formula; case; theory; remark; ν̃_harm [cm⁻¹]; harmonic wavenumber after deuteration (H → D) [cm⁻¹]
(101)-oriented alpha-cristobalite SiO2 with 4.9 Q3 Si-OH surface sites per nm²; "band of the Si-O stretch of OH bonded to Si (mixed with the motion of the slab's own bonds; the higher in wavenumber of 2 such; one mode per cell) at the reacting site after the step O-Ru(C5H5)* + H2O → O-Ru(OH)* + CpH (earlier: RuCp2 binds at O-H and loses Cp as CpH), 1.6 nm² cell"; r2SCAN+rVV10; "such values missed their lab check in r2SCAN+rVV10; the product may have lower forms"; 1042; 1011